Calculated properties

1. rock-salt ScN [Fm-3m], (001) surface, 13.6 Å film: DFT-PBE mean NN distance 2.216 angstrom, height difference between the highest and lowest nuclei in the film 11.20 angstrom, shortest nearest-neighbor distance 2.185 angstrom
2. MnAs (001) [Pnma], film 8.9 angstroms in thickness: DFT-PBEsol mean NN distance 2.364 angstrom, height difference between the highest and lowest nuclei in the film 8.200 angstrom, shortest nearest-neighbor distance 2.302 angstrom
3. Ta2O5 (010) [Pmmn], film 6.6 angstroms in thickness: DFT-PBE mean NN distance 1.940 angstrom, height difference between the highest and lowest nuclei in the film 4.561 angstrom, shortest nearest-neighbor distance 1.892 angstrom
4. AlMn2Sb, thin (100)-oriented layer, thickness ≈ 10 Å, indices referred to the ordered cell, As substituted for the outermost Sb: DFT-PBE mean NN distance 2.540 angstrom, separation of the outermost nuclei along the surface normal 8.126 angstrom, d_NN between a substituted site and the rest of the film 2.539 angstrom
5. MoTa, thin (010)-oriented layer, ~14 Å slab cut parallel to {110} of the cubic parent structure, with Ti occupying the outermost Ta sites: DFT-PBEsol mean NN distance 2.704 angstrom, separation of the outermost nuclei along the surface normal 11.42 angstrom, d_NN between a substituted site and the rest of the film 2.738 angstrom
6. CuPt-ordered GaP0.5As0.5 (11-20), film 8.0 angstroms in thickness: DFT-PBE mean NN distance 2.379 angstrom, height difference between the highest and lowest nuclei in the film 6.658 angstrom, shortest nearest-neighbor distance 2.325 angstrom
7. ZrGeO4 (001) [I4_1/a], film 10.5 angstroms in thickness: DFT-r2SCAN mean NN distance 1.832 angstrom, height difference between the highest and lowest nuclei in the film 9.726 angstrom, shortest nearest-neighbor distance 1.774 angstrom
8. GaSc2N3, thin (10-10)-oriented layer, ~8 Å slab cut parallel to {211} of the cubic parent structure, with Al occupying the outermost Sc sites: DFT-PBEsol mean NN distance 1.960 angstrom, separation of the outermost nuclei along the surface normal 6.951 angstrom, d_NN between a substituted site and the rest of the film 1.826 angstrom
9. MoW2Ta (001) [C2/c], film 6.8 angstroms in thickness: DFT-PBEsol mean NN distance 2.686 angstrom, height difference between the highest and lowest nuclei in the film 4.585 angstrom, shortest nearest-neighbor distance 2.661 angstrom
10. ZrNa4CO6 (100) [C2], film 14.0 angstroms in thickness: DFT-PBE mean NN distance 1.825 angstrom, height difference between the highest and lowest nuclei in the film 12.45 angstrom, shortest nearest-neighbor distance 1.285 angstrom
11. AlSc2N3 (001) [Cmcm], film 6.5 angstroms in thickness: DFT (LDA) mean NN distance 2.058 angstrom, height difference between the highest and lowest nuclei in the film 4.367 angstrom, shortest nearest-neighbor distance 1.958 angstrom
12. 3R-InCuO2 (10-10), film 5.7 angstroms in thickness: DFT-PBEsol mean NN distance 1.861 angstrom, height difference between the highest and lowest nuclei in the film 5.168 angstrom, shortest nearest-neighbor distance 1.722 angstrom
13. tetragonal WO3 [P4/ncc], (100) surface, 7.9 Å film: DFT-r2SCAN mean NN distance 1.765 angstrom, height difference between the highest and lowest nuclei in the film 7.886 angstrom, shortest nearest-neighbor distance 1.696 angstrom
14. NiPdSi (10-10) [P-62m], film 21.3 angstroms in thickness: DFT-PBE mean NN distance 2.365 angstrom, height difference between the highest and lowest nuclei in the film 19.94 angstrom, shortest nearest-neighbor distance 2.281 angstrom
15. B2 AlRu (110), film 8.4 angstroms in thickness: DFT-r2SCAN mean NN distance 2.572 angstrom, height difference between the highest and lowest nuclei in the film 6.320 angstrom, shortest nearest-neighbor distance 2.571 angstrom
16. SnCuO2 [P4mm], nanosheet, thickness of 2 layers: rev-vdW-DF2 mean NN distance 2.020 angstrom, separation of the outermost nuclei along the surface normal 6.066 angstrom, mean interlayer d-spacing 4.502 angstrom